Calculated properties

compound & system & theory & remark & result \\
\hline
bare m-HfO₂(1̄11) surface & O atom (bonded to C, and to Hf of the surface) of intact adsorbed EtCOOH, adsorbed at an areal density of 0.76/nm² & r2SCAN ΔSCF on r2SCAN+rVV10 geometries & its lab check passed, but had no case like this; at best metastable, as a reacted form is lower; a bond of the surface opens & O 1s BE (vs. E_vac of the adsorbate-free surface, one-point calibration to experiment) 536.42 eV; O 1s binding energy shift relative to the substrate peak 0.94 eV; O 1s initial-state shift vs. the substrate line -0.04 eV; final-state contribution to the O 1s core-level shift relative to the substrate peak 0.98 eV \\
amorphous SiO₂ surface at a coverage of 4.1 OH per nm² & O atom (in ClOV; bonded to V; accepting an H bond from O) of the adsorbed product of the step O-H* + O-VOCl2* → (O)2VOCl* + HCl (earlier: VOCl3 binds at O-H and loses Cl as HCl), adsorbed at an areal density of 0.69/nm² & HSE06 ΔSCF on r2SCAN+rVV10 geometries & its lab check passed, but had no case like this; one small patch, and a learned potential made the glass; the surface is metastable, as it has a lower form; the product may have lower forms & O 1s BE (vs. E_vac of the adsorbate-free surface, one-point calibration to experiment) 537.72 eV; O 1s binding energy shift relative to the substrate peak -0.45 eV \\
amorphous Al₂O₃ surface at a coverage of 7.2 OH per nm² & O atom (in a molecule with no bond to the surface; bonded to C; one of 6 alike) of intact adsorbed W(CO)6, adsorbed at an areal density of 0.90/nm² & PBEsol ΔSCF on r2SCAN+rVV10 geometries & its lab check passed, but had no case like this; one small patch, and a learned potential made the glass; the surface is metastable, as it has a lower form; a bond of the surface opens & O 1s BE (vs. E_vac of the adsorbate-free surface, one-point calibration to experiment) 538.84 eV; O 1s binding energy shift relative to the substrate peak 2.80 eV \\
(1̄11)-oriented monoclinic ZrO₂ after surface hydroxylation (4.5 × 10¹⁴ OH/cm² in bridging sites) & surface O atom (bonded to 3 Zr, and to C of the adsorbate; 1.2 Å below the adsorbate-free surface's top heavy atom) beside intact adsorbed CO2, adsorbed at an areal density of 0.75/nm² & r2SCAN ΔSCF on r2SCAN+rVV10 geometries & its lab check passed, but had no case like this; a bond of the surface opens & O 1s BE (vs. E_vac of the adsorbate-free surface, one-point calibration to experiment) 536.76 eV; O 1s binding energy shift relative to the substrate peak 2.10 eV; O 1s initial-state shift vs. the substrate line 1.29 eV; final-state contribution to the O 1s core-level shift relative to the substrate peak 0.81 eV \\